First-principles data

1. FeNiB2 (P21/m), (010) surface, 9.0 Å film: GGA-PBEsol magnetic moment 0.09 μB/atom
2. Hf6GeAs2 (P31m), Ti-on-Hf substitution (Ti(Hf)) (12-fold site), substituted fraction x = 1/18: r2SCAN+D3(BJ) density of states within about 0.4 eV of the Fermi level 0.412 states/eV per atom